{"compound": "cubic Y2O3", "space_group": "Ia-3", "system": "Bi on Y's site, on the Y site with 6 O neighbours at a mean 2.28 Å, net spin 0 μB at charge 0 and 1 μB at charge -1", "method": "HISS", "remark": "one charge is never the lowest (negative U); the host also self-traps holes; such values missed their lab check", "photon energy of vertical emission on hole capture at charge -1, if radiative [eV]": 3.95}
{"compound": "Cl_i in a-In-Ga-Zn-O (In:Ga:Zn = 3:2:1)", "system": "site where it sits as a chloride ion in charge state -1, Cl bonded to two In atoms at 2.60 and 2.85 Å, EF at the CBM, relative to ½Cl2", "method": "HSE06", "remark": "a learned potential made the glass; not checked against measurements; one site in one model; includes a lasting rearrangement of the glass", "E^f (q = -1) [eV]": -0.44}
{"compound": "rearranged form of amorphous HfO2 with F, then modified (O replaced by 2 F: 5.0 per nm²)", "system": "recoil ejection of HfF5 from the surface, collective kick of the HfF5 unit (shared ligands in) along the surface normal, outward, 2 Hf–F and 4 F–Hf bonds to the surface, Hf at −1.82 Å relative to the highest atom, 1.19 nm² cell, 0 K", "method": "RPBE on r²SCAN geometries", "remark": "not checked against measurements; a learned potential made the glass", "frozen-fragment dissociation energy for loss of neutral HfF5 [eV]": 11.27}
{"compound": "MgO", "space_group": "Fm-3m", "system": "interstitial Na, charge +1, no free-carrier scattering, 1e20 defects/cm³", "method": "r²SCAN + T-matrix and Boltzmann transport", "remark": "this method missed its lab check on dopants that give free carriers; the defect's scattering is probably a little low", "average phonon-defect scattering rate at 2 THz due to force-constant changes only [ns⁻¹]": 1300, "average phonon-defect scattering rate at 3 THz due to force-constant changes only [ns⁻¹]": 500, "average phonon-defect scattering rate at 4 THz due to force-constant changes only [ns⁻¹]": 310, "average phonon-defect scattering rate at 6 THz due to force-constant changes only [ns⁻¹]": 340, "average phonon-defect scattering rate at 8 THz due to force-constant changes only [ns⁻¹]": 180, "average phonon-defect scattering rate at 12 THz due to force-constant changes only [ns⁻¹]": 300}
{"compound": "a regular Si atom (as a self-trapping site) near the interface of La-doped HfO2/SiO2 on Si(001)", "system": "0.6 Å into the amorphous HfO2 from interface 2, the first interface of SiO2 with HfO2, at a site bonded to 4 O", "method": "r²SCAN", "remark": "one site in one model; shallow levels aren't counted", "Fermi-level-independent charge state within the band gap of Si [e]": 0.00}
{"compound": "interstitial O in amorphous In-Zn-O with an In/Zn atomic ratio of 5/1", "system": "at a site where it rests at charge 0 as a peroxide ion, with O bonded to Zn at 2.02 Å, Zn at 2.04 Å, In at 2.26 Å, and O bonded to In at 2.14 Å, In at 2.15 Å, Fermi level at the conduction band minimum, against ½O2", "method": "r²SCAN", "remark": "a learned potential made the glass; not checked against measurements, and a related check on crystals missed; one site in one model; in a larger cell the conduction band may take its electrons; includes a lasting rearrangement of the glass", "E^f (q = -2) [eV]": 0.20}
{"compound": "zinc-blende InP", "space_group": "F-43m", "system": "Tc on In's site, net spin 1 μB at charge +1 and 0 μB at charge 0", "method": "r²SCAN", "remark": "such values missed their lab check", "PL FWHM (0 K, electron capture, initial charge +1) [eV]": 0.11, "photoluminescence linewidth at 0 K for recombination of a valence-band hole with the defect in charge state 0 [eV]": 0.11}
{"compound": "AlN", "system": "Sr substituting for Al (Sr_Al), charge +2, spin 3/2, about Cs symmetry, nucleus: Al with 4 N at 1.87 to 1.92 Å, 1.92 Å from the atom with the most spin", "method": "DD-PBE0 on HSE06 geometries", "remark": "the ground state is unsure; the isotropic part lacks core polarization", "²⁷Al isotropic hyperfine coupling constant [MHz]": -8.77, "²⁷Al dipolar hyperfine coupling b (A∥ = a_iso + 2b) [MHz]": 0.30}
{"compound": "β-Si3N4(0001) surface with 6.0 NH2 and 6.0 NH groups per nm²", "system": "etch step (*N)2Si(OH)2 + H2O(g) + NH3(g) → (*N)Si(OH)3 + *NH + NH3(g) (H2O breaking the Si-N back bond, with NH3 as the proton's relay; once the site has reacted with 1 H2O; the site also has a dative bond to *NH2), 1.50 nm^2 surface supercell", "method": "rev-vdW-DF2//r²SCAN+rVV10", "remark": "r2SCAN+rVV10 missed its lab check on barriers; a barrierless path may exist; a higher saddle may lie on the way; a lower path may exist; other bonds change too; the saddle covers only a later part of the step", "activation energy from the adsorbed state [eV]": 2.57, "ETS − E_separated reactants [eV]": 1.66}
{"compound": "wurtzite ZnO, clean (10-10) surface", "system": "ordered monolayer of the phosphonic acid C12H27O3P (R-PO(OH)2 → RPO3H* + H*, R = dodecyl, H* on a surface anion), grafting density 2.98 molecules/nm², 1 per simulation cell", "method": "rev-vdW-DF2", "remark": "this kind of calculation missed its lab check; such changes were mostly too negative", "change in work function after coating, taken as the vacuum-level step with band bending neglected [eV]": -0.62}
{"compound": "monoclinic (P21/c) ZrO2 with Pr on 6.25% of the cation sites and compensating vacancies on 1.56% of the O sites", "system": "stress-free, one quasi-random Zr30Pr2O63 cell", "method": "LDA", "remark": "not checked against measurements", "energy above the polar orthorhombic phase (Pca2_1) [meV per formula unit]": -16.6}
{"compound": "hydroxylated rutile-SnO2(110) carrying 4.7 terminal OH nm⁻² and 4.7 bridging OH nm⁻²", "system": "reaction O-H* + InCp → O-In* + CpH (first ligand exchange), periodic surface cell, 1.29 nm²", "method": "RPBE//r²SCAN+rVV10", "remark": "not checked against measurements; sensitive to the slab's thickness", "reaction energy with both reactants and products at infinite separation [eV]": -0.22, "E_rxn with the gaseous product still adsorbed, relative to the separated reactants [eV]": -0.15, "desorption energy E_des (gaseous product) [eV]": -0.07}